Calculated properties

With G0W0 from r2SCAN + r2SCAN relaxation energies, we obtain for interstitial Ta in BN (F-43m) (remark: a lower state may be missing; spin-orbit coupling matters here, and is left out; less sure for a partly filled d or f shell; an unsure finite-size correction; the host's gap may be too narrow; the guest may have taken a host atom's site; not converged with the cell's size; not checked against measurements) a transition level above valence band (+5/+3) of 0.71 eV.
With DFT-HSE06, we obtain for an Al-for-Ga substitution adjacent to the Ga vacancy (AlGa–VGa) in GaN (gallium nitride) (M_tot = 2 μ_B at q = +1, M_tot = 3 μ_B at q = 0, metastable state at q = +1) (remark: may be a broken-symmetry spin state; the spin is unsure) a transition level above valence band (+1/0) of 0.69 eV and a transition level below conduction band (+1/0) of 2.52 eV.
Calculations on a Si antisite on the C site adjacent to the C vacancy (SiC–VC) in 4H-silicon carbide (C(k) and C(k) sites, total magnetization 1 μ_B (q = -1) and 0 μ_B (q = -2)) with HISS (remark: the same atoms are lower as another defect; it has rearranged away from the named sites; this method missed its lab check) yield a transition level above valence band (-1/-2) of 3.07 eV and a transition level below conduction band (-1/-2) of 0.61 eV.
Calculations on Rh on Sn's site in rutile SnO2 (P42/mnm) (net spin 2 μB at charge +1 and 1 μB at charge 0) with DFT-r2SCAN (remark: this method missed its lab check) yield a transition level above valence band (+1/0) of 0.49 eV and a transition level below conduction band (+1/0) of 1.28 eV.
Calculations on a Si-for-Hf substitution adjacent to the O vacancy (SiHf–VO) in monoclinic hafnium oxide (at the O site with 3 Hf neighbors (average distance 2.08 Å), spin moment 0 μB in the 0 charge state and 1 μB in the -1 charge state) with HISS (remark: this method missed its lab check) yield a transition level above valence band (0/-1) of 5.21 eV and a transition level below conduction band (0/-1) of 1.37 eV.
Calculations on Rh on Al's site in InAlP2 (P-4m2) with DD-RSH-CAM (remark: less sure for a partly filled d or f shell; a lower state may be missing) yield a transition level above valence band (+1/0) of 0.48 eV, a transition level below conduction band (+1/0) of 1.90 eV, a transition level above valence band (0/-1) of 1.00 eV and a transition level below conduction band (0/-1) of 1.37 eV.
With G0W0 from r2SCAN + r2SCAN relaxation energies, we obtain for an Ir-for-B substitution (IrB) in cubic boron arsenide (remark: spin-orbit coupling matters here, and is left out; less sure for a partly filled d or f shell; a charge may not be stable; not converged with the cell's size; not checked against measurements) a transition level above valence band (+2/+1) of 0.11 eV.
Calculations on Rh on Hf's site in HfZrO4 (P21) (an ordered alloy) with r2SCAN with HSE06 band edges (remark: less sure for a partly filled d or f shell; the host's gap may be too narrow) yield a transition level above valence band (+2/+1) of 0.80 eV, a transition level below conduction band (+2/+1) of 4.91 eV, a transition level above valence band (+1/0) of 1.37 eV, a transition level below conduction band (+1/0) of 4.33 eV, a transition level above valence band (0/-1) of 2.07 eV and a transition level below conduction band (0/-1) of 3.64 eV.
Calculations on a Rh-for-Al substitution (RhAl) in cubic indium aluminum arsenide (In3AlAs4) (P-43m, #215) (atomically ordered alloy) with G0W0 from r2SCAN + r2SCAN+rVV10 relaxation energies (remark: spin-orbit coupling matters here, and is left out; less sure for a partly filled d or f shell; a charge may not be stable; not converged with the cell's size; not checked against measurements) yield a transition level above valence band (+2/+1) of 0.26 eV.
Calculations on V interstitial in a-Si3N4 (most stable site in each amorphous cell, cell-averaged) with HSE06 on r2SCAN geometries (remark: not checked against measurements; a learned potential made the glass; the guest binds to a flaw of the glass in some cells) yield a transition level above valence band (+3/+2) of 1.08 eV and a transition level above valence band (+2/0) of 2.08 eV.
Calculations on a Ru interstitial defect (Ru_{i}) in 2H-molybdenum ditelluride with DFT-HSE06 (remark: a lower state may be missing; less sure for a partly filled d or f shell; a charge may not be stable; this method missed its lab check) yield a transition level above valence band (-1/-2) of 1.20 eV and a transition level below conduction band (-1/-2) of 0.01 eV.
Calculations on a Ti interstitial defect (Ti_{i}) in magnesium aluminate spinel with DFT-HSE06 (remark: a lower state may be missing; less sure for a partly filled d or f shell; the host's gap may be too narrow; this method missed its lab check) yield a transition level above valence band (+1/0) of 6.89 eV and a transition level below conduction band (+1/0) of 0.29 eV.